Simulation summary

aluminum on the zinc site with added hydrogen near the interface of a-Al₂O₃ on a-InGaZn₄O₇, z = 0.1 Å into amorphous InGaZn₄O₇, with z = 0 at interface 1; DFT-HSE06 (remark: one site in one model; one charge is only metastable; the glass itself may hold the carrier; the passivant doesn't stay bonded at the defect; its depth differs with its charge; this method missed its lab check); transition level above valence band of amorphous InGaZn4O7 (+2/0): 3.24 eV
Zn substituting for Hf near the a-HfO₂/a-InGaZn₄O₇ interface, z = 4.7 Å into a-HfO₂ (z = 0 at interface 1), bonding neighbors: 7 O; DFT-r2SCAN (remark: one site in one model; its depth differs with its charge; the same calculation in HSE06 missed its lab check); transition level above valence band of amorphous InGaZn4O7 (0/-2): 0.72 eV